Calculated properties

formula & space group & theory & bulk modulus [GPa] \\
\hline
TaW5Ti2 & I4/mmm & PET-OMat-S (machine-learned potential) & 222 \\
Ta5Mo & P4/mmm & MACE-MPA-0 (machine-learned potential) & 219 \\
Cd3Zn5S5Se3 & P3m1 & PET-OMat-S+D3(BJ) (machine-learned potential) & 63 \\
Ca4PdZn & P4/mmm & PET-OMat-S (machine-learned potential) & 26 \\
AuIrO2 & P63/mmc & SG4 & 200 \\
Rb2TaCl3F & Immm & GGA-PBEsol & 37 \\
V2BC & Amm2 & PET-MAD-S 1.6 (machine-learned potential) & 279 \\
Ba3SnS4 & Pmm2 & GGA-PBEsol & 42 \\